Simulation summary

Crystal & Symmetry & System & Theory & Remark & Result \\
\hline
aqueous cleavage of the Ge-Si bond of Ge(OH)2-Si on an edge of a ten-atom cage cut from silicon and capped with H, as on a (100) face, with Si elsewhere (a cluster model of SiGe) by water & - & 3 further explicit waters, in pure water, direct path with no adduct & r2SCAN-D4/SMD//B3LYP-D4 & this method missed its lab check; the change with temperature is unreliable; rough, as its top isn't a saddle; ωB97M-V's barriers for Ge and SiGe are far above those from measured etch rates & decadic logarithm of the Eyring–Polanyi rate per bond in s⁻¹ at 80 °C in neat water -6.7; decadic logarithm of the Eyring–Polanyi rate per bond in s⁻¹ at 160 °C in neat water -4.9 \\
palladium silicide & P$\bar{6}$2m, hexagonal & vacancy-mediated yttrium diffusion, on Pd's site, paired with a vacancy of Pd, rich limits set by the pure elements or spontaneous vacancies, ignoring other compounds & r²SCAN & this method missed its lab check; diffusion in real samples may be far faster & activation energy of diffusion with equilibrium vacancies, Pd-rich 2.47 eV; activation energy of diffusion with equilibrium vacancies, Si-rich 1.43 eV \\
H_i defect in amorphous In-Sn oxide, cation ratio In:Sn = 9:1 & - & 153-atom sample no. 2 & DD-PBE0 & a learned potential made the glass; not checked against measurements & (+1/-1) CTL below the CBM (minimum-energy site for each charge, hydridic H only at -1) -1.12 eV; thermodynamic (+1/-1) level measured downwards from the conduction band minimum, with the site optimized separately for each charge state -0.86 eV \\
gas-phase dissociation Pt(OH)(acac) → Pt(acac) + OH & - & acac: acetylacetonato & ωB97M-V//ωB97X-D3(BJ) & not checked against measurements & energy required to break the bond at T = 0 K 3.54 eV \\
polar o-HfO$_2$ co-doped on the cation sublattice with Ca (6.25%) and W (6.25%) & - & stress-free, one quasi-random Hf28Ca2W2O64 cell & r2SCAN+rVV10 & not checked against measurements & Hill bulk modulus, B$_H$ 209 GPa; shear modulus G (VRH) 111 GPa \\
amorphous gallium-zinc oxide (1:5 Ga:Zn) & - & 17 O atoms (those within 4 Å of the defect) at an O vacancy holding two H (charge 0; as two H on metals; the missing O was bonded to 4 Zn; nearest metals Zn at 1.6 Å, Zn at 2.1 Å, Zn at 2.1 Å, Zn at 2.7 Å and Zn at 3.5 Å) & r²SCAN & not checked against measurements; a learned potential made the glass; includes a lasting rearrangement of the glass & mean initial-state chemical shift in O 1s binding energy with respect to the same sites in the defect-free host 0.03 eV \\
interstitial H near the interface of nitrided SiO2 on 4H-SiC(11-20) & - & 4.9 Å into the amorphous SiO2 from interface 2, bonded to 1 O at charge +1, bonded to 1 Si at charge -1, Fermi level at the VBM of 4H-SiC, against H2 molecules & r²SCAN & one site in one model; its depth differs with its charge; not checked against measurements & E$_f$ (q = -1) 3.50 eV \\
molybdenum disilicide & I4/mmm, tetragonal & Ca impurity, rich limits set by the pure elements or spontaneous vacancies, ignoring other compounds & PBEsol on r2SCAN geometries & the same calculation in r2SCAN missed its lab check; may not be converged with the cell's size; this route is in doubt & Q (V_Si mechanism, equilibrium, Mo-rich, from the most stable site) 2.01 eV; equilibrium E$_a$ for Si-vacancy-assisted diffusion from the ground-state site, Si-rich 3.99 eV \\